Compound & Case & Method & Remark & Length of the new Ta-O bond in the product [Å] \\
\hline
α-Al2O3(0001) bearing 15.3 bridging OH per nm² (hydroxylated) & reaction O-H* + Ta(NtBu)(NMe2)3 → O-Ta(NtBu)(NMe2)2* + HNMe2 (first ligand exchange), slab area 1.37 nm² per cell & r2SCAN+rVV10 & other bonds change too & 1.93 \\